First-principles data

At the rev-vdW-DF2 level, the band of the C-C stretch of CH3 bonded to C (mixed with the wag of CH2 bonded to C and Si; one mode per cell) at the reacting site after the step O-H* + Si(nPr)(OMe)3 → O-Si(nPr)(OMe)2* + MeOH on amorphous SiO$_2$ surface carrying 4.1 × 10¹⁴ OH/cm² (1.5 nm² cell) (remark: one small patch, and a learned potential made the glass; the product may have lower forms) shows an average interatomic distance in the bonds that stretch of 1.528 Å.